## low-density amorphous structure of InGaZnO4 at 4.75 grams per cubic centimetre, O atom (bonded to 1 Ga and 3 Zn; 3.41 Å from the defect) at interstitial H (charge -1; as H on metal; nearest metals In at 1.7 Å, Zn at 2.8 Å, Ga at 3.6 Å and Ga at 3.8 Å)
r2SCAN meta-GGA results
remark: such values missed their lab check; a learned potential made the glass; usually not the lowest form at this charge
C_Q (e²qQ/h) of ¹⁷O: 3.39 MHz
EFG tensor asymmetry: 0.28